{"compound": "short-circuited Ni/PbZr₀.₅Ti₀.₅O₃/Ni heterostructure (tetragonal P4mm film, all layers (001)-oriented)", "system": "16 cation planes thick, ending in (Zr,Ti)O2 below and PbO above, ordered alloy, fcc Ni strained to fit the film, single domain, polarized away from the top interface, at the interface that the polarization points toward", "method": "r2SCAN+rVV10", "remark": "not checked against measurements; an interface reacted", "areal density of O(film)–Ni(electrode) contacts [per nm²]": 12.6, "minimum O(film)–Ni(electrode) interatomic distance d_min [angstrom]": 2.04, "average O(film)–Ni(electrode) contact distance [angstrom]": 2.05, "areal density of Zr(film)–Ni(electrode) contacts [per nm²]": 15.7, "minimum Zr(film)–Ni(electrode) interatomic distance d_min [angstrom]": 2.33, "average Zr(film)–Ni(electrode) contact distance [angstrom]": 2.86}